Simulation summary

With r2SCAN+rVV10 with HSE06 band edges, we obtain for a Mn-on-In substitution (Mn_In) in silver cadmium indium sulfide (AgCdInS3) in Cm an acceptor ionization energy (0/-) of 0.39 eV and an E_CBM - E(0/-) of 0.86 eV.
With DFT (r2SCAN), we obtain for a (001)-oriented surface of Y-Co-Ga compound YCoGa5 in P4/mmm (terminated by 2 Ga, with Co beneath) a work function of 4.20 eV.
With r2SCAN with HSE06 band edges, we obtain for an Al-on-Zn substitution (Al_Zn) in zinc sulfide (ZnS) in P3m1 (growth environment in which the defect forms most readily, lattice site 1b (1/3, 2/3, 0.38)) a defect formation energy E^f for a mid-gap Fermi level of -0.33 eV.
Calculations on an interstitial H atom (H_i) in ζ-Nb2O5 with hybrid DFT (HSE06) (remark: further charges may be stable) yield an E(+/0) - E_VBM of 3.56 eV and a donor ionization energy (+/0) of 0.54 eV.